DFT results

Within OFR2, Ta2PdAu3 (P4mm) is found to have a mean density of states in a window of roughly ±0.2 eV centred on EF of 0.618 states/eV per atom. Within Tersoff (force field), Ge5Si (P3m1) (-0.8% [0001] uniaxial strain) is found to have a mean atomic volume of 22.0 A^3/atom.